First-principles data

compound & system & functional & remark & hole-capture cross section of the +2 charge state at 300 K, direct multiphonon process [cm²] \\
\hline
monoclinic Ga$_{2}$O$_{3}$ & C$_{\mathrm{O}}$ center, on the O site with 3 Ga neighbours at a mean 1.91 Å, net spin 1 μB at charge +3 and 0 μB at charge +2, in a metastable form at charge +3 & r²SCAN + one-dimensional multiphonon theory with HSE06 coupling & it has rearranged away from the named sites; one charge is never the lowest (negative U); the host also self-traps holes; the repulsion is overstated; such values missed their lab check badly, and real capture can be far faster & 1.2e-24 \\